DFT results

We ran DFT (PBEsol) on BeO(001) (space group #136) (film 9.4 angstroms in thickness) and found that its electron affinity is 1.55 eV. In experiments on BeO (P63mc), the electron affinity is 1.5 eV.
We ran DFT (PBE) on a neutral Lu-on-Ir antisite in Lu2IrAgBi2 (space group R3m) (24-atom cell) and found that its mean outward shift of the defect site's first shell of neighbours is 0.181 Å and its largest shift of a host atom is 0.350 Å.
We ran DFT (LDA) on Ni3Zn3Ge2 (space group #25) and found that its density of states within about 0.4 eV of the Fermi level is 0.424 states/eV per atom.
We ran DFT (r2SCAN) on Br substituting for Te (next to 6 Ge) in Ge2SbAuTe5 (space group P3m1) (1 in 20) and found that its density of states within about 0.4 eV of the Fermi level is 0.354 states/eV per atom.